Computed values

When Si-H bond oxidation by H2SO5 in aqueous solution (Si cluster model Si(SiH3)F2-H) (stepwise oxidation by 1 molar preassociated etchant with 3 added explicit waters) is calculated with ωB97M-V/SMD//B3LYP-D4 (remark: this method missed its lab check), the Gibbs energy of the reactant complex relative to the separated reactants (25 °C) is 19.5 kJ/mol, the Gibbs energy of the intermediate relative to the separated reactants (adduct, 25 °C) is 57.7 kJ/mol, the Gibbs energy of the second transition state relative to the separated reactants (H-O forms, Si-H breaks, O-O breaks and H transfer, 25 °C) is 97.1 kJ/mol and the Gibbs energy of the product complex relative to the separated reactants (25 °C) is -443.3 kJ/mol.